DFT results

At the HSE06 level, HfCuNiAl (P6<sub>3</sub>mc) shows a cell volume per atom of 14.7 Å³/atom.
At the HSE06 level, Si<sub>2</sub>CGe (R3m) shows a cell volume per atom of 15.1 Å³/atom.
At the HSE06+D3(BJ) level, N<sub>2</sub>SeS<sub>2</sub>O<sub>2</sub> (C2/c) (P = 1.5 GPa) (remark: without LO-TO splitting) shows a highest optical phonon frequency at Γ of 1272 cm⁻¹.
At the r²SCAN level, CaRuPb<sub>2</sub>O<sub>6</sub> (R-3) shows a cell volume per atom of 13.8 Å³/atom.
At the HLE17 level, AgAuN<sub>4</sub>Te<sub>2</sub> (P-1) (+1.5% uniaxial deformation along [010], cell otherwise fixed) (remark: doubtful: a control may not isolate what it is meant to, or may not be quite as described) shows a calculated bandgap energy of 0.38 eV.
At the r²SCAN level, FrRbAg<sub>2</sub>Te<sub>2</sub> (P-3m1) shows a ΔE<sub>f</sub> of -0.76 eV atom⁻¹.
According to HISS, Mg2CoCu3 (R-3m) has a bulk modulus B<sub>0</sub> of 102 GPa.
At the HSE06 level, Ti2Rh (Fd-3m) shows a ΔE<sub>f</sub> of 0.02 eV atom⁻¹.
According to HISS, Pt<sub>7</sub>Mg (Fm-3m) (remark: doubtful) has a N(E) within ~0.2 eV of E<sub>F</sub> of 0.707 states/eV per atom.
At the GGA-PBEsol level, MgInAlS<sub>4</sub> (I-4) (remark: doubtful) shows a hole eff. mass (directional harmonic avg.) of 1.520 m0.
At the GGA-PBEsol level, KTlTeSe<sub>4</sub> (Cm) (remark: doubtful) shows a static k value of 30.4.
At the GGA-PBEsol level, Sc<sub>3</sub>Ru<sub>3</sub>Ge<sub>2</sub>Si (P-62m) shows a wavenumber of the lowest-lying optical phonon at the Brillouin zone centre (negative if imaginary) of 133.0 cm⁻¹, a phonon-limited basal-plane resistivity at room temperature of 746.9 uOhm cm, a c-axis resistivity due to electron-phonon scattering at room temperature of 25.85 uOhm cm, a total EPC strength λ of 0.339 and a mean free path of electrons at room temperature of 3.810 nm.
According to r2SCAN+rVV10, Au<sub>2</sub>CrO<sub>2</sub> (P-3m1) (+0.5% biaxial strain parallel to (0001)) (remark: doubtful) has a N(E) within ~0.2 eV of E<sub>F</sub> of 0.359 states/eV per atom.
At the GGA-PBEsol level, CsRbH<sub>4</sub>As<sub>2</sub> (Pm) shows an electron effective mass m* of 0.31 m0.
At the PET-OMat-S (machine-learned potential) level, InSbS (P2<sub>1</sub>/m) shows a ΔE<sub>f</sub> of -0.34 eV atom⁻¹.
According to r2SCAN+D3(BJ)-ATM, Li<sub>6</sub>OTe<sub>2</sub> (P-3m1) has a cell volume per atom of 16.1 Å³/atom.